DFT results

Q: What does r2SCAN+rVV10 give for LiCuI2 [I-42d]?
A: The EFG tensor eigenvalue Vzz for Li is 0.012 ×10²¹ V/m², the ηQ(Li) is 0.00, the absolute value of eQV_zz/h at the lithium nucleus is 0.012 MHz, the highest zero-field quadrupole resonance frequency of the Li nuclei is 0.006 MHz, the EFG tensor eigenvalue Vzz for Cu is -0.181 ×10²¹ V/m² and the ηQ(Cu) is 0.00.

Task: estimate the r2SCAN+rVV10 result for orthorhombic KCePuS₄ [Imma].
Answer: Ce-projected spin moment magnitude from a calculation with spin-orbit coupling 0.66 μB, Pu-projected spin moment magnitude from a calculation with spin-orbit coupling 4.12 μB and total spin magnetization with SOC 4.84 μB per formula unit

Task: estimate the r2SCAN result for tetragonal ScZrTiAl [P4/nmm].
Answer: scandium 3d occupation number per atom 1.9, Sc 3d-band center vs. EF (occupied states) -1.14 eV, zirconium 4d occupation number per atom 3.3, Zr 4d-band center vs. EF (occupied states) -1.40 eV, titanium 3d occupation number per atom 2.9 and Ti 3d-band center vs. EF (occupied states) -1.19 eV

Q: What does r2SCAN give for SrPdAuGe2 [I-4m2]?
A: The unscreened Drude plasma energy is 5.38 eV, the unscreened plasma energy (minimum over polarisation directions) is 5.01 eV, the energy of the lowest plasmon mode is 13.69 eV, the plasmonic FOM (−Re ε/Im ε) at 633 nm is 0.09, the solar absorptance of an opaque sample is 43 % and the daylight transmittance of a 10 nm film is 42 %.

Task: estimate the r2SCAN shifted to the HSE06 gap result for BaPr2Ti3O10 [Cmcm] (remark: 4f levels left out).
Answer: optical absorption edge at 1 μm⁻¹ (direct transitions only) 4.23 eV, theoretical onset–gap separation (E_onset − E_gap) 0.71 eV, optical absorption edge at 10 μm⁻¹ (direct transitions only) 4.85 eV, α at 589 nm (direct transitions only) 0.00 per μm and limiting efficiency of a 0.5-micrometre-thick solar cell based on the direct absorption spectrum 0.1 %

Q: What does HSE06 give for tetragonal SrPtGeSi₂ [I4mm]?
A: The theoretical band gap is 0.00 eV.

Q: What does r2SCAN give for rhombohedral Sr₂CaZn₉ [R3̄m]?
A: The volume is 19.6 Å³ per atom.

Task: estimate the r2SCAN result for tetragonal Ba₂NpO₄ [I4/mmm].
Answer: me* in the ab plane 1.2 m₀ and c-axis electron effective mass 1.2 m₀